Computed values

1. methylated amorphous SiO2 (a model of SiOCH), with 2.8 Si-CH3 and 1.4 OH per nm², reaction CF3COOH → O2CCF3* + H* (opening one of the surface's Si-O bonds), 1.45 nm² cell: r2SCAN+rVV10 (remark: this method missed its lab check on barriers; one patch of a glass that a learned potential made; the slab may have a lower form) activation energy from the adsorbed state 1.61 eV, apparent barrier (transition state vs. separated reactants) 0.77 eV
2. Si(110) with H termination away from the reaction site, reaction Ge2H6(g) → Ge2H5* + H* (dissociative adsorption) at two top atoms that surface each other across a trough (bare Si and bare Si), surface cell area 1.25 nm²: HSE06-D3(BJ)//r2SCAN+rVV10 (remark: r2SCAN+rVV10 missed its lab check on barriers; a barrierless path may exist) activation barrier relative to the adsorbed state 0.08 eV, apparent activation energy (TS relative to the separated reactants) -0.45 eV, activation energy for the back reaction 2.41 eV, overall kinetic barrier (largest cumulative energy climb between any state and a later one) 0.08 eV